Calculated properties

According to TM, monoclinic BiTl₂O₅ [C2/c] (-2.25% uniaxial strain along [100]) has a DOS near EF (about ±0.4 eV) of 0.198 states/eV per atom.
According to HSE06+D3, rhombohedral Ga₃InTe₄ [R3m] has a mean atomic volume of 32.3 Å3/atom.
According to HSE06, tetragonal ZrK₂Cl₄Br₂ [I4/m] has a mean atomic volume of 31.8 Å3/atom.
According to PBEsol, monoclinic UCsO₃Br [P2₁/m] (+2% uniaxial strain along [010]) has a mean atomic volume of 23.8 Å3/atom.
According to r²SCAN, monoclinic Ti₂Tl₂O₇ [C2/m] has a directionally averaged hole effective mass (harmonic mean) of 1.414 m_e.
According to PBEsol, tetragonal AlScAgLiS₄ [I4̄] has a formation energy per atom of -1.20 eV atom⁻¹.
At the r²SCAN level, Heusler Co2FeIn [Fm-3m] shows a DOS near EF (about ±0.2 eV) of 0.673 states/eV per atom, an avg. Fermi velocity vF of 3.611 10⁵ m/s, a spin polarisation in the vicinity of the Fermi level of -49.23 %, a Hill-averaged shear modulus GH of 73.84 GPa, a polycrystalline Young's modulus (Hill) of 192.3 GPa and a C11 of 220.5 GPa.
According to r2SCAN+D3(BJ), monoclinic Pt₂SnSe₆ [C2/m] (-0.5% uniaxial strain along [010]) has a mean atomic volume of 23.3 Å3/atom.
According to HSE06, hexagonal Ga₄TaZr [P6/mmm] has a DOS near EF (about ±0.2 eV) of 0.679 states/eV per atom.
According to SevenNet-l3i5 (machine-learned potential), Ti4PtGa [I422] (+2.4% biaxial strain in the (110) plane) has a mean atomic volume of 17.1 Å3/atom.
According to HSE06, hexagonal Co₃Nb₄ [P6/mmm] has a calculated Eg of 0.00 eV.
At the SCAN level, hexagonal GaAu₂Zn [P6₃/mmc] (on the lattice of MgAu2Ga) shows a DOS near EF (about ±0.2 eV) of 0.187 states/eV per atom.
According to r²SCAN, orthorhombic Al₆CuNi₂Pt₃ [Cmmm] (-2.25% biaxial strain in the (001) plane) has a lattice parameter along the a axis of 5.655 angstrom, a cell length b of 17.08 angstrom, a lattice parameter c of 3.302 angstrom, a volumetric mass density of 9.665 g/cc, an average nearest-neighbour interatomic distance of 2.582 angstrom and a shortest Ni–X distance (X in the first shell) of 2.561 angstrom.
According to rev-vdW-DF2, hexagonal ruthenium(III) iodide (RuI₃) [P6₃/mcm] has a mean atomic volume of 31.9 Å3/atom.
According to mTASK, tetragonal Lu₃O₄Br [P4/mmm] has an electron effective mass m* of 0.45 m_e.
At the PBEsol level, cubic LiNi₂Mn [Fm3̄m] shows a formation energy per atom of 0.03 eV atom⁻¹.